Calculations on a Zn atom (neighbours O at 1.92, 2.06 and 2.19 Å; H at 1.65 Å; nearest metal Ga at 2.68 Å; 1.65 Å from the defect) at an O vacancy with one H 2.8 Å away (charge -1; as H on metal; the missing O was bonded to 2 Ga and 1 Zn; the metals nearest to the vacant site are Ga at 1.5 Å, Zn at 1.9 Å, Ga at 2.1 Å, Zn at 3.3 Å and Ga at 3.4 Å) in a-GaZnO (Ga:Zn = 1:1) with LAK on r²SCAN geometries (remark: such values missed their lab check; a learned potential made the glass; metals trap two of the electrons) yield a C_Q(⁶⁷Zn) of 42.0 MHz and an asymmetry parameter η of the electric field gradient tensor of 0.59.
With transition-state theory on HSE06-D3(BJ)//r²SCAN+rVV10 with a ωB97M-V cluster correction, we obtain for the reaction O-NbF4* + H2O → O-NbF3(OH)* + HF (co-reactant's ligand exchange; following O-H* + NbF5 → O-NbF4* + HF; the grafted Nb is bonded to one O and one OH of the surface) on (101)-oriented alpha-cristobalite SiO$_{2}$ with a silanol number of 4.9 OH/nm2 (all single silanols) (slab area 1.63 nm² per cell) (remark: r2SCAN+rVV10 missed its lab check on barriers; the products lie above the transition state) a lg(k/s⁻¹) for passage over the barrier from the adsorbed state at 400 °C of 5.8.
Calculations on a Ga atom (neighbours O at 1.87, 1.89, 1.92, 1.94 and 2.02 Å; nearest metal Ga at 3.05 Å; 2.59 Å from the defect) at interstitial H (charge +1; as a hydroxyl; nearest metals Ga at 2.4 Å, Ga at 2.6 Å, Ga at 2.6 Å, In at 2.6 Å and In at 2.9 Å) in amorphous In-Ga-Zn oxide (In:Ga:Zn = 3:2:1) with HSE06 on r²SCAN geometries (remark: such values missed their lab check; a learned potential made the glass) yield a ⁷¹Ga quadrupolar coupling constant C_Q of 26.6 MHz and an asymmetry parameter η of the electric field gradient tensor of 0.23.
Calculations on a ferroelectric o-phase (Pca21) HfO$_{2}$ (001) layer between two grounded W (110) contacts (8 cation planes thick, bcc W strained to fit the film, abrupt single-domain model, polarization counted from cubic fluorite, with 1/2 O removed for each outermost cation at its top interface, polarized away from the top interface) with RPBE on r²SCAN+rVV10 geometries (remark: not checked against measurements) yield an out-of-plane internal field E$_{int}$ in the film (positive if parallel to the polarization) of 2.9 MV/cm.